First-principles data

| Formula | Space group | Theory | Remark | Formation enthalpy [eV/atom] |
|---|---|---|---|---|
| Ge4 Mo1 Si4 W3 | Immm, no. 71 | optPBE-vdW | doubtful: it includes the strain energy of another functional's geometry | 0.0 |